{"compound": "a free-standing (101) film of 5 cation layers cut from tetragonal (P42/nmc) Hf0.5Zr0.5O2", "system": "indexed on a 3.6 × 3.6 × 5.2 Å cell, Hf and Zr in alternate planes, with 2 × (O replaced by NH) on each face per 45 Å² cell", "method": "one-shot HSE06 on r2SCAN+rVV10 orbitals and geometries", "remark": "this method missed its lab check; sensitive to the arrangement of H; the k-mesh can miss a band edge", "ionisation potential from the bulk valence band maximum at the higher-vacuum-level face [eV]": 7.41, "ionization energy from the bulk VBM at the surface with the lower vacuum level [eV]": 7.37}
{"compound": "a free-standing (-111) film of 5 cation layers cut from monoclinic (P21/c) HfO2", "system": "1×2 cell, bare", "method": "one-shot HSE06 on r2SCAN+rVV10 orbitals and geometries", "remark": "not checked against measurements; the k-mesh can miss a band edge", "E_vac − E_VBM averaged over both surfaces [eV]": 7.60, "electron affinity referenced to the mean vacuum level of the two surfaces [eV]": 2.16, "calculated bandgap energy (counting any surface states) [eV]": 5.44}
{"compound": "T-phase (P42/nmc) ZrO₂ (100) film with 4 layers of metal ions and vacuum on both sides", "system": "Miller indices referred to a 3.6 × 3.6 × 5.2 Å cell, clean surface", "method": "HSE06 on r2SCAN+rVV10 geometries", "remark": "not checked against measurements; the film left that phase as it relaxed, and what it became depends on the search; the k-mesh can miss a band edge", "E_vac − E_VBM averaged over both surfaces [eV]": 6.83, "electron affinity referenced to the mean vacuum level of the two surfaces [eV]": 1.76, "calculated bandgap energy (counting any surface states) [eV]": 5.08}